When an isolated slab with 6 metal-atom layers built from bulk P21/c ZrO2 in the (-111) orientation (2 H2O(ads) per side per cell, cell area 44 Å²) is calculated with LDA on r2SCAN+rVV10 geometries (remark: the same calculation in r2SCAN+rVV10 missed its lab check), the surface energy (mean of both faces, relative to the crystal and free H2O at 0 K) is 0.12 J/m² and the energy change from the bare film (per H2O taken up, negative if favorable) is -1.631 eV.
We ran one-shot HSE06 on r2SCAN+rVV10 orbitals and geometries on a freestanding (110)-oriented tetragonal Hf0.5Zr0.5O2 (P42/nmc) thin film with a thickness of 6 cation layers (Miller indices referred to a 3.6 × 3.6 × 5.2 Å cell, alternating Hf and Zr planes, 2 HF adsorbed per 26 Å² cell on each surface) (remark: not checked against measurements; it may have no barrier to the lower form; only metastable) and found that its surface energy (mean of both faces, relative to the crystal and free HF at 0 K) is -0.94 J/m², its energy relative to the bulk monoclinic (P21/c) phase and free HF at 0 K is -129.9 meV per cation and its energy change from the bare film (per HF taken up, negative if favorable) is -2.251 eV.
When a free-standing (101) film of 8 cation layers cut from polar orthorhombic (Pca21) HfO2 (polar axis c, with 1 H2O taken up on each face and 1 × (H⁺ taken off on the positive face and H⁺ added on the negative face) per 36 Å² cell) is calculated with one-shot HSE06 on r2SCAN+rVV10 orbitals and geometries (remark: not checked against measurements), the surface energy (mean of both faces, relative to the crystal and free H2O at 0 K) is 0.88 J/m², the energy relative to the bulk monoclinic (P21/c) phase and free H2O at 0 K is 322.3 meV per cation, the energy of the crystal that it was cut from relative to the bulk monoclinic (P21/c) phase is 71.9 meV per cation and the energy change from the bare film (per cell, taking up H2O, negative if favorable) is -4.767 eV.
When the 6-cation-layer unsupported (112) slab of anatase TiO2 (space group I41/amd) (exchange of one O for 2 F on both faces, 1 per face per 29 Å² cell) is calculated with one-shot HSE06 on r2SCAN+rVV10 orbitals and geometries (remark: not checked against measurements), the surface energy (mean of both faces, relative to the crystal and free HF and H2O at 0 K) is 0.06 J/m², the energy change from the bare film (per O replaced by 2 F, taking up HF and giving off H2O, negative if favorable) is -1.451 eV and the change in ionisation energy from the bare film (from the bulk band edge, mean of both faces) is 0.61 eV.